Calculated properties

With RPBE on rescaled r²SCAN geometries, we obtain for Hᵢ diffusion in titanium aluminum nitride (TiAlN₂) [I4₁/amd] (remark: not checked against measurements) a migration barrier for diffusion in three dimensions (without zero-point energy) of 0.41 eV and a migration barrier for diffusion in three dimensions (with zero-point energy from r2SCAN) of 0.31 eV.
Calculations on Pᵢ diffusion in Rh [Fm3̄m] with RPBE on rescaled r²SCAN geometries (remark: not checked against measurements; the small cell strains the saddle, raising its energy) yield a migration barrier for diffusion in three dimensions (without zero-point energy) of 2.01 eV and a migration barrier for diffusion in three dimensions (with zero-point energy from r2SCAN) of 1.99 eV.
Calculations on Sᵢ diffusion in nickel silicide (NiSi) [Pnma] (resting state: S_Ni + kicked-out Ni) with r²SCAN (remark: not checked against measurements; the small cell strains the saddle, raising its energy; an unconverged hop may be higher; a lower path may have been missed) yield a migration barrier for diffusion in three dimensions (without zero-point energy) of 1.56 eV and a migration barrier for diffusion in three dimensions (with zero-point energy) of 1.56 eV.
Calculations on Nᵢ diffusion in Au-Al compound AuAl₂ [Fm3̄m] with PBEsol on rescaled r²SCAN geometries (remark: not checked against measurements) yield a migration barrier for diffusion in three dimensions (without zero-point energy) of 0.36 eV and a migration barrier for diffusion in three dimensions (with zero-point energy from r2SCAN) of 0.34 eV.